{"compound": "Pb2BiVO6", "space_group": "#123", "system": "P = 6 GPa", "method": "DFT-r2SCAN", "remark": "not the ground state", "calculated bandgap energy [eV]": 0.00}
{"compound": "MgSiAs2O8", "space_group": "#38", "method": "DFT-r2SCAN", "conduction-band effective mass [mₑ]": 0.41}